DFT results

| crystal | system | theory | remark | E(Al in the given layer) − E(Al at the film center) [eV per Al] |
|---|---|---|---|---|
| free-standing TiO2(110) thin film (rutile, P42/mnm, 6 cation layers) | 2×1 cell, bare faces, 1 aluminum in place of titanium and 1 fluorine in place of oxygen per 38 Å² cell, dopants in the first cation layer from the surface | r2SCAN on r2SCAN+rVV10 geometries | the same calculation in r2SCAN+rVV10 missed its lab check | -0.112 |
| free-standing ZrO2 slab (parent phase: polar orthorhombic Pca21, orientation: (111), cation layers: 6) | c-axis polarization, 1×2 cell (92 Å²) containing 1 O vacancy and 2 Al in place of Zr, the dopants in the outermost cation plane on the P+ side, with 2 OH⁻ adsorbed on P+ and 2 H⁺ on P− | PBEsol on r2SCAN+rVV10 geometries | the same calculation in r2SCAN+rVV10 missed its lab check; includes a lasting rearrangement of the host | -1.224 |